Computed values

formula; space group; method; atomic volume [Å^3/atom]
Cl3Rb; R-3m, No. 166; LDA; 39.2